compound; symmetry; system; theory; remark; ¹³⁹La Fermi contact hyperfine coupling [MHz]; ¹³⁹La dipolar hyperfine term A_dip (A∥ = A_iso + 2A_dip) [MHz]
hexagonal La₂O₃; P3̄m1, No. 164; Y–vacancy complex (Y_La–v_O), charge -1, spin 1/2, on the O site with 6 La at a mean 2.73 Å, about C1 symmetry, nucleus: La with 7 O at 2.36 to 2.84 Å, with the most spin; r²SCAN on HSE06 geometries; "this charge is never the stable one; the defect's images may have set the spin's place; the isotropic part lacks core polarization"; -4.47; 4.48